Simulation summary

compound & symmetry & functional & volume per atom [Å³ per atom] \\
\hline
RbHg5Cl11 & C2/m & r2SCAN+rVV10 & 27.0 \\
CaPdGa3 & I4mm & DFT (r2SCAN) & 19.2 \\